Calculated properties

PBEsol predicts that Ga$_2$ScAlO$_6$ in R3 (R3 order with 12% unlike pairs) has an energy per atom referenced to the R3-ordered phase with 75% unlike pairs of 3.208 meV atom⁻¹.